First-principles data

| Crystal | Symmetry | System | Functional | Remark | Result |
|---|---|---|---|---|---|
| Co3Ni3Sn4S4 | Cm | -0.8% biaxial strain in the (001) plane | LDA | - | mean density of states in a window of roughly ±0.4 eV centred on E$_F$ 0.633 states/eV per atom |
| monoclinic CoZn$_3$O$_4$ | Pm | - | GGA-PBEsol | doubtful | mean density of states in a window of roughly ±0.4 eV centred on E$_F$ 0.156 states/eV per atom |
| HfTaAl2 | P3m1 | - | GGA-PBE | - | mean density of states in a window of roughly ±0.4 eV centred on E$_F$ 0.803 states/eV per atom |
| Co10Pd5Ni | Pm | -1% uniaxial strain along [001] | GGA-PBEsol | - | mean density of states in a window of roughly ±0.4 eV centred on E$_F$ 0.942 states/eV per atom; spin polarization P close to the Fermi level -66.10 %; largest local magnetic moment (spin contribution) 1.859 μB; E$_{strain}$ 1.161 meV per atom; uniaxial stress (tension positive) -3.184 GPa |
| trigonal HfTiNbN$_3$ | P3m1 | - | WC | - | mean density of states in a window of roughly ±0.4 eV centred on E$_F$ 0.412 states/eV per atom |
| Fe15Co | Pm-3m | -1% uniaxial strain along [001] | GGA-PBEsol | - | mean density of states in a window of roughly ±0.4 eV centred on E$_F$ 0.844 states/eV per atom; spin polarization P close to the Fermi level 26.62 %; largest local magnetic moment (spin contribution) 2.322 μB; E$_{strain}$ 0.731 meV per atom; uniaxial stress (tension positive) -2.120 GPa |
| orthorhombic Mg$_{14}$AlGa | Amm2 | +1.5% shear strain between [100] and [001] | GGA-PBE | - | mean density of states in a window of roughly ±0.4 eV centred on E$_F$ 0.336 states/eV per atom |
| trigonal VHfSSe$_3$ | P3m1 | no spin | r²SCAN | - | mean density of states in a window of roughly ±0.4 eV centred on E$_F$ 0.450 states/eV per atom |
| tetragonal Re$_3$MoO$_{12}$ | P4/mmm | - | GGA-PBE | - | mean density of states in a window of roughly ±0.4 eV centred on E$_F$ 0.187 states/eV per atom |
| cubic Mo$_4$InSe$_8$ | F-43m | - | PW91 | doubtful | mean density of states in a window of roughly ±0.4 eV centred on E$_F$ 0.386 states/eV per atom |
| trigonal Ru$_2$PtAg | P3m1 | +3% biaxial strain in the (0001) plane, other dimensions held | GGA-PBE | - | mean density of states in a window of roughly ±0.4 eV centred on E$_F$ 0.776 states/eV per atom |
| L12 PdFe$_3$ | Pm-3m | no spin | LDA | - | mean density of states in a window of roughly ±0.4 eV centred on E$_F$ 1.972 states/eV per atom |
| cubic AuInCr$_4$S$_8$ | F-43m | spins ferromagnetic | LDA | - | mean density of states in a window of roughly ±0.4 eV centred on E$_F$ 0.154 states/eV per atom; spin polarization P close to the Fermi level 28.71 %; largest local magnetic moment (spin contribution) 2.780 μB |
| Mo2NbReS8 | P-6m2 | biaxially strained by -1% in the (0001) plane | r²SCAN | - | mean density of states in a window of roughly ±0.4 eV centred on E$_F$ 0.330 states/eV per atom; spin polarization P close to the Fermi level 30.47 %; largest local magnetic moment (spin contribution) 0.709 μB |
| AsBrFe2 | P-6m2 | alternating spin-up and spin-down (10-10) planes | GGA-PBEsol | - | mean density of states in a window of roughly ±0.4 eV centred on E$_F$ 0.681 states/eV per atom; largest local magnetic moment (spin contribution) 2.445 μB; energy relative to the ferromagnetically initialized state -132.7 meV per Fe atom |
| trigonal MnPtSe$_2$ | P-3m1 | on the lattice of MnPtTe2 | GGA-PBE | - | mean density of states in a window of roughly ±0.4 eV centred on E$_F$ 0.751 states/eV per atom; largest local magnetic moment (spin contribution) 4.215 μB |
| orthorhombic HfTi$_2$TaO$_8$ | Cmmm | - | GGA-PBE | doubtful | mean density of states in a window of roughly ±0.4 eV centred on E$_F$ 0.327 states/eV per atom; spin polarization P close to the Fermi level 66.60 % |
| orthorhombic Al$_2$B$_4$N$_5$P | Amm2 | - | r2SCAN+rVV10 | - | mean density of states in a window of roughly ±0.4 eV centred on E$_F$ 0.109 states/eV per atom |
| NbW3SSe7 | P3m1 | +1% uniaxial strain along [1-100] | GGA-PBE | - | mean density of states in a window of roughly ±0.4 eV centred on E$_F$ 0.209 states/eV per atom |
| cubic SnTe$_2$ (tin ditelluride) | Fd-3m | +3% biaxial strain in the (001) plane | r²SCAN | - | mean density of states in a window of roughly ±0.4 eV centred on E$_F$ 0.543 states/eV per atom |
| cubic V$_2$GaO$_4$ | Fd-3m | - | GGA-PBEsol | - | mean density of states in a window of roughly ±0.4 eV centred on E$_F$ 0.652 states/eV per atom |
| tetragonal HfZr$_2$NbO$_8$ | P-4m2 | -1.5% biaxial strain in the (001) plane | r²SCAN | doubtful: the average over energy may be far from the value at the Fermi level itself, and can even change the other way | mean density of states in a window of roughly ±0.4 eV centred on E$_F$ 0.258 states/eV per atom |
| hexagonal Ni$_7$Si$_4$ | P-6m2 | - | WC | - | mean density of states in a window of roughly ±0.4 eV centred on E$_F$ 0.502 states/eV per atom |
| trigonal NbW$_2$MoS$_8$ | P3m1 | - | r2SCAN+rVV10 | doubtful | mean density of states in a window of roughly ±0.4 eV centred on E$_F$ 0.181 states/eV per atom |
| monoclinic Ti$_3$TaNb$_2$C$_6$ | P2/m | +4.5% shear strain between [100] and [001] | LAK | - | mean density of states in a window of roughly ±0.4 eV centred on E$_F$ 0.277 states/eV per atom |
| FeNiSn2 | P6/mmm | at 3 GPa | GGA-PBEsol | - | mean density of states in a window of roughly ±0.4 eV centred on E$_F$ 0.741 states/eV per atom; spin polarization P close to the Fermi level -23.07 %; largest local magnetic moment (spin contribution) 1.702 μB |
| trigonal NbMoS$_4$ | P-3m1 | -1.6% biaxial strain in the (0001) plane | GFN1-xTB (tight binding) | doubtful: it relaxed to a cell whose proportions differ from the given one's by over 8% | mean density of states in a window of roughly ±0.4 eV centred on E$_F$ 0.457 states/eV per atom; E$_{strain}$ 4.327 meV per atom; mean in-plane stress σ$_∥$ (positive = tensile) -2.800 GPa |
| monoclinic PdPtGeSi | Pm | -3.6% uniaxial strain along [001] | GGA-PBEsol | - | mean density of states in a window of roughly ±0.4 eV centred on E$_F$ 0.279 states/eV per atom |
| monoclinic Hf$_2$S$_2$SeTe | Cm | +2.25% shear strain between [010] and [100] | revTPSS | doubtful: the cells may differ in a second way, such as a distortion that only some of them made, so their differences needn't come from the stated change | mean density of states in a window of roughly ±0.4 eV centred on E$_F$ 0.162 states/eV per atom |
| orthorhombic ZrTa$_3$Si$_2$ | Pmc2$_1$ | - | r²SCAN | - | mean density of states in a window of roughly ±0.4 eV centred on E$_F$ 0.540 states/eV per atom |
| tetragonal NiSi (nickel monosilicide) | P4/mmm | - | WC | - | mean density of states in a window of roughly ±0.4 eV centred on E$_F$ 0.329 states/eV per atom |
| orthorhombic TaMo$_3$S$_6$Se$_2$ | Imm2 | +2% uniaxial strain along [100], other dimensions held | GFN1-xTB (tight binding) | - | mean density of states in a window of roughly ±0.4 eV centred on E$_F$ 0.355 states/eV per atom |